{"compound": "La₂Au₄Ag₃ intermetallic", "space_group": "Fmmm", "system": "(001) facet, film thickness 14.5 Å", "method": "DFT-r2SCAN", "vacuum work function [eV]": 3.75}
{"compound": "indium(I) selenide(110) slab", "space_group": "C2/m", "system": "film thickness 7.8 Å", "method": "SOGGA", "vacuum work function [eV]": 4.49}
{"compound": "mercury arsenide HgAs₂", "space_group": "P3̄m1", "system": "(101̄1) facet, film thickness 13.9 Å", "method": "DFT-HSE06", "vacuum work function [eV]": 4.61}
{"compound": "Ti₄MoCo₃ intermetallic", "space_group": "P4/mmm", "system": "(110) facet, film thickness 8.5 Å", "method": "DFT-PBEsol", "vacuum work function [eV]": 4.29}
{"compound": "chromium manganese zinc fluoride Cr₂MnZnF₈", "space_group": "C2/m", "system": "(100) facet, film thickness 10.2 Å", "method": "r2SCAN+rVV10", "remark": "not the ground state; doubtful", "vacuum work function [eV]": 3.14}
{"compound": "K2Pd2CoS4", "space_group": "Fmmm", "system": "(110) surface, 10.5 Å film", "method": "DFT (LDA)", "vacuum work function [eV]": 4.05}
{"compound": "LaScAl₂ intermetallic", "space_group": "P4/mmm", "system": "(110) facet, film thickness 5.0 Å", "method": "DFT-PBEsol", "vacuum work function [eV]": 2.99}
{"compound": "Sc₃Cu₂Al intermetallic", "space_group": "P4/mmm", "system": "(101) facet, film thickness 12.3 Å", "method": "vdW-DF3-opt2", "vacuum work function [eV]": 3.80}
{"compound": "Co₅CuAl₆ intermetallic", "space_group": "Cmmm", "system": "(010) facet, film thickness 18.2 Å", "method": "DFT-r2SCAN", "remark": "doubtful", "vacuum work function [eV]": 4.72}
{"compound": "W₅Ag₂ intermetallic", "space_group": "C2/m", "system": "(110) facet, film thickness 8.7 Å", "method": "DFT-r2SCAN", "vacuum work function [eV]": 4.57}
{"compound": "CaIrSn₃ intermetallic", "space_group": "I4mm", "system": "(100) facet, film thickness 4.7 Å", "method": "DFT-PBEsol", "vacuum work function [eV]": 4.00}
{"compound": "strontium scandium phosphide SrScP", "system": "(100)-cut slab, approximately 10 Å thick, indexed in the ordered unit cell, with Y on the outermost Sc sites", "method": "DFT-HSE06", "vacuum work function [eV]": 2.82}
{"compound": "CsCl-type ScZn(110) slab", "system": "film thickness 11.7 Å", "method": "DFT-r2SCAN", "vacuum work function [eV]": 3.93}
{"compound": "RhPt2Ga2", "space_group": "P-3m1", "system": "(10-11) surface, 8.8 Å film", "method": "DFT-PBEsol", "vacuum work function [eV]": 5.14}
{"compound": "barium cobalt silicide BaCoSi₂", "space_group": "Pmmn", "system": "(100) facet, film thickness 9.7 Å", "method": "DFT (LDA)", "vacuum work function [eV]": 2.77}
{"compound": "La₂YNi intermetallic", "space_group": "P4mm", "system": "(110) facet, film thickness 4.9 Å", "method": "r2SCAN+rVV10", "vacuum work function [eV]": 2.74}
{"compound": "hafnium titanium carbide HfTiC₂", "space_group": "Pmmn", "system": "(100) facet, film thickness 9.5 Å", "method": "MVS", "vacuum work function [eV]": 3.40}
{"compound": "zirconium niobium carbide Zr₄NbC₄", "system": "(001)-cut slab, thickness ≈ 9 Å, indices referred to the ordered cell", "method": "DFT-r2SCAN", "vacuum work function [eV]": 3.41}
{"compound": "Sc3RuAg2", "space_group": "P4/mmm", "system": "(110) surface, 9.2 Å film", "method": "DFT-HSE06", "vacuum work function [eV]": 3.66}
{"compound": "Co4InO8", "space_group": "F-43m", "system": "(001) surface, 12.2 Å film", "method": "DFT-PBEsol", "remark": "doubtful", "vacuum work function [eV]": 5.43}
{"compound": "Ca2ZnN2", "space_group": "I4/mmm", "system": "(100) surface, 7.1 Å film", "method": "vdW-DF-cx", "vacuum work function [eV]": 2.78}
{"compound": "rubidium uranium gold telluride RbUAuTe₃", "space_group": "Cmcm", "system": "(110) facet, film thickness 8.3 Å", "method": "DFT-PBEsol", "vacuum work function [eV]": 3.96}
{"compound": "Pt₈Al intermetallic", "space_group": "I4/mmm", "system": "(100) facet, film thickness 16.5 Å", "method": "DFT-PBEsol", "vacuum work function [eV]": 5.27}
{"compound": "MnCo₃ intermetallic", "space_group": "R3̄m", "system": "(0001) facet, film thickness 9.9 Å", "method": "DFT-HSE06", "remark": "doubtful", "vacuum work function [eV]": 4.80}
{"compound": "Hf₄ZrS₈Te₂", "system": "point defect P_S (site 2 of 4) in a sheet, 1 out of 24", "method": "WC", "vacuum work function [eV]": 5.57}
{"compound": "La₃N₂S(112̄0) slab", "space_group": "P3̄m1", "system": "film thickness 5.7 Å", "method": "DFT-PBEsol", "vacuum work function [eV]": 2.13}
{"compound": "Zr₂Nb₂CN₃(112̄0) slab", "space_group": "R3m", "system": "film thickness 7.9 Å", "method": "DFT-r2SCAN", "vacuum work function [eV]": 3.16}
{"compound": "La₃Rh₂AgIn₃ intermetallic", "space_group": "P6̄2m", "system": "(101̄0) facet, film thickness 19.6 Å", "method": "r2SCAN+rVV10", "vacuum work function [eV]": 2.77}
{"compound": "La5NiTe2", "space_group": "Pbam", "system": "(100) surface, 4.0 Å film", "method": "HISS", "vacuum work function [eV]": 2.67}
{"compound": "MgRu₂Al₃ intermetallic", "space_group": "P4/mmm", "system": "(101) facet, film thickness 11.7 Å", "method": "HISS", "vacuum work function [eV]": 3.76}
{"compound": "Co₃Cu intermetallic", "system": "(112̄0)-cut slab, approx. thickness: 7 Å, orientation: {110} (parent cubic basis), substitution: Ag for outermost Cu", "method": "AM05", "vacuum work function [eV]": 3.91}
{"compound": "MgSc₂Pt₂ intermetallic", "space_group": "P4/mbm", "system": "(100) facet, film thickness 11.2 Å", "method": "DFT-r2SCAN", "vacuum work function [eV]": 3.49}